Computed values

tetragonal VCu intermetallic (No. 129), at p = 16 GPa by r2SCAN -> min. optical phonon freq. at Γ (imag. as negative) 181.0 cm-1
chalcopyrite AgGaS2 (I-42d) by HSE06 -> min. optical phonon freq. at Γ (imag. as negative) 40.37 cm-1